Simulation summary

MoTi2Ge2Si4(001) slab (space group C222), 19.6 Å thick layer by HSEsol => vacuum work function 3.8 eV
GaNi2La2(110) slab (space group Cmmm), 11.3 Å thick layer by HSE => vacuum work function 2.4 eV
Ru2MoNb3, (010) film, t_film ≈ 13 Å, surface ∥ parent {110}_cubic, outermost Ru → Ni by HSE => vacuum work function 3.9 eV
IrPTe, (100) film, about 10 Å thick (on the ordered crystal's own axes), with S for the outermost Te by r²SCAN => vacuum work function 5.0 eV
Sc4La2Ge3O2(101) slab (space group I4/mmm), 12.6 Å thick layer by LDA => vacuum work function 2.8 eV
CoPdNi3 (space group R3m), (11-20) surface, 5.1 Å film by LDA => vacuum work function 4.7 eV
hexagonal ZrO (space group P-62m), (10-11) surface, 10.4 Å film by r²SCAN => vacuum work function 3.1 eV
Mn (space group P63/mmc), (0001) surface, 5.9 Å film by HSE => vacuum work function 5.4 eV [lab value: Mn (I-43m): work function 3.83 eV (average of many determinations)]
PtCaSi(001) slab (space group P2_13), 6.3 Å thick layer by r2SCAN+SOC => vacuum work function 3.8 eV
Zn3LaCa2(110) slab (space group P4/mmm), 10.2 Å thick layer by r2SCAN+SOC => vacuum work function 3.0 eV
Co2Ni3Cu (space group P-3m1), (0001) surface, 12.1 Å film by r2SCAN+rVV10 => vacuum work function 4.8 eV
Mo3Ti5(110) slab (space group P4/mmm), 11.2 Å thick layer by HSE => vacuum work function 4.6 eV
SnTe5, (100) film, about 11 Å thick, with S for the outermost Te by PBEsol+SOC => vacuum work function 5.7 eV
Ba2Cd (space group I4/mmm), (110) surface, 8.9 Å film by HISS => vacuum work function 2.5 eV
GaZnCuIr(100) slab (space group I-4m2), 5.7 Å thick layer by vdW-DF-C09 => vacuum work function 4.5 eV
Cu2Al (space group Cmcm), (001) surface, 6.4 Å film by GGA-PBEsol => vacuum work function 4.7 eV